DFT results

According to r²SCAN on HSE06 geometries, the F_O-N_O complex in alpha-Al2O3 (charge -1, spin 1/2, about C1 symmetry, nucleus: O with 4 Al at 1.82 to 2.11 Å, 2.11 Å from the atom with the most spin) (remark: this charge is never the stable one) has a ¹⁷O nuclear quadrupole coupling e²Qq/h of 2.16 MHz and a site spin magnetisation (Voronoi-cell integration) of 0.046 electrons.
According to r²SCAN on HSE06 geometries, the Li_Mg-H_i complex in cubic MgO (space group Fm-3m) (charge -1, spin 1/2, about C3v symmetry, nucleus: O with 6 Mg at 2.07 to 2.14 Å and 1 H at 2.28 Å, 2.28 Å from the atom with the most spin) (remark: this charge is never the stable one) has a ¹⁷O nuclear quadrupole coupling e²Qq/h of 0.14 MHz and a site spin magnetisation (Voronoi-cell integration) of 0.034 electrons.
At the r²SCAN on HSE06 geometries level, Pt_Zr in monoclinic ZrO2 (space group P2_1/c) (charge +1, spin 1/2, about C1 symmetry, nucleus: O with 3 Zr at 2.03 to 2.18 Å, 3.01 Å from the atom with the most spin) shows a ¹⁷O nuclear quadrupole coupling e²Qq/h of -0.88 MHz and a site spin magnetisation (Voronoi-cell integration) of 0.018 electrons.
At the r²SCAN on HSE06 geometries level, the H_i-H_i complex in zircon-type ZrSiO4 (charge +1, spin 1/2, about C1 symmetry, nucleus: O with 1 Si at 1.61 Å and 2 Zr at 2.17 to 2.20 Å, 2.17 Å from the atom with the most spin) (remark: this charge is never the stable one; the sign means little, as η is near 1) shows a ¹⁷O nuclear quadrupole coupling e²Qq/h of 2.43 MHz.
According to r²SCAN on HSE06 geometries, C on O's site next to Mg on Hf's site in HfZrO4 (space group Pc) (polar orthorhombic phase, Hf and Zr in alternate (001) planes, charge +1, spin 1/2, on the O site with 2 Hf and 1 Zr at a mean 2.11 Å, about C1 symmetry, nucleus: O with 1 C at 1.38 Å, 1 Mg at 2.12 Å, 1 Zr at 2.31 Å and 1 Hf at 2.67 Å, 1.38 Å from the atom with the most spin) (remark: this charge is never the stable one) has a ¹⁷O nuclear quadrupole coupling e²Qq/h of -7.40 MHz and a site spin magnetisation (Voronoi-cell integration) of 0.106 electrons.
At the r²SCAN on HSE06 geometries level, the In_Hf-Lu_Hf complex in monoclinic HfO2 (charge -1, spin 1/2, about C1 symmetry, nucleus: O with 2 Hf at 2.00 to 2.09 Å and 1 Lu at 2.15 Å, 2.83 Å from the atom with the most spin) (remark: this charge is never the stable one) shows a ¹⁷O nuclear quadrupole coupling e²Qq/h of 1.13 MHz and a site spin magnetisation (Voronoi-cell integration) of 0.034 electrons.
At the r²SCAN on HSE06 geometries level, the Si_Y-H_i complex in cubic Y2O3 (space group Ia-3) (charge +1, spin 1/2, on the Y site with 6 O at a mean 2.28 Å, about C1 symmetry, nucleus: O with 1 Si at 1.67 Å and 3 Y at 2.34 to 2.63 Å, 1.67 Å from the atom with the most spin) (remark: this charge is never the stable one) shows a ¹⁷O nuclear quadrupole coupling e²Qq/h of -3.01 MHz and a site spin magnetisation (Voronoi-cell integration) of 0.075 electrons.
According to r²SCAN on HSE06 geometries, the As_Ge-H_i complex in rutile GeO2 (space group P4_2/mnm) (charge +1, spin 1/2, about C1 symmetry, nucleus: O with 1 H at 0.99 Å, 2 Ge at 1.95 to 1.98 Å and 1 As at 2.21 Å, 2.21 Å from the atom with the most spin) (remark: this charge is never the stable one) has a ¹⁷O nuclear quadrupole coupling e²Qq/h of 4.18 MHz and a site spin magnetisation (Voronoi-cell integration) of 0.088 electrons.
At the PBEsol on HSE06 geometries level, Sb on La's site in hexagonal La2O3 (space group P-3m1) (charge -1, spin 1/2, about Cs symmetry, nucleus: O with 3 La at 2.28 to 2.33 Å, 3.02 Å from the atom with the most spin) (remark: this charge is never the stable one; the sign means little, as η is near 1) shows a ¹⁷O nuclear quadrupole coupling e²Qq/h of 1.05 MHz.
According to r²SCAN on HSE06 geometries, Tc on Ga's site in beta-Ga2O3 (space group C2/m) (charge +3, spin 1/2, on the Ga site with 4 O at a mean 1.84 Å, about Cs symmetry, nucleus: O with 1 Tc at 1.75 Å and 1 Ga at 2.18 Å, 1.75 Å from the atom with the most spin) has a ¹⁷O nuclear quadrupole coupling e²Qq/h of 3.18 MHz and a site spin magnetisation (Voronoi-cell integration) of 0.050 electrons.
At the r²SCAN on HSE06 geometries level, Ge on Si's site next to S on O's site in alpha-quartz SiO2 (space group P3221) (charge +1, spin 1/2, about C1 symmetry, nucleus: O with 2 Si at 1.62 to 1.63 Å, 3.04 Å from the atom with the most spin) shows a ¹⁷O nuclear quadrupole coupling e²Qq/h of -4.97 MHz and a site spin magnetisation (Voronoi-cell integration) of 0.037 electrons.
At the r²SCAN on HSE06 geometries level, Ni on Ti's site in anatase TiO2 (space group I41/amd) (charge +2, spin 1, about C2 symmetry, nucleus: O with 3 Ti at 1.92 to 1.99 Å, 2.75 Å from the atom with the most spin, mean of 2 alike) (remark: a lower, rearranged state exists) shows a ¹⁷O nuclear quadrupole coupling e²Qq/h of -1.07 MHz and a site spin magnetisation (Voronoi-cell integration) of 0.041 electrons.
At the r²SCAN on HSE06 geometries level, Cu on Zn's site next to Li on Zn's site in wurtzite ZnO (space group P63mc) (charge -1, spin 1/2, about Cs symmetry, nucleus: O with 3 Zn at 1.95 to 1.96 Å and 1 Cu at 2.00 Å, 2.0 Å from the atom with the most spin) (remark: the sign means little, as η is near 1) shows a ¹⁷O nuclear quadrupole coupling e²Qq/h of -1.06 MHz.
At the r²SCAN on HSE06 geometries level, Pd_Ti in tetragonal SrTiO3 (charge -1, spin 1/2, about C1 symmetry, nucleus: O with 1 Ti at 1.89 Å, 1 Pd at 2.00 Å and 4 Sr at 2.63 to 2.89 Å, 2.0 Å from the atom with the most spin) (remark: some of the distortion may be the host's own) shows a ¹⁷O nuclear quadrupole coupling e²Qq/h of -5.23 MHz and a site spin magnetisation (Voronoi-cell integration) of 0.012 electrons.